Computed values

We ran GAM on NaAg3ZrS4 in P-43m and found that its hole mass (harmonic mean over directions) is 0.928 m_e, its shear modulus (Hill average) is 10.64 GPa, its Young's modulus (Hill average) is 27.72 GPa, its elastic constant C11 is 45.58 GPa, its elastic constant C12 is 12.44 GPa and its elastic constant C44 is 7.84 GPa.
When Y3CoAl3Si2 in P31m is calculated with DFT (PBEsol), the density of states within about 0.4 eV of the Fermi level is 0.358 states/eV per atom.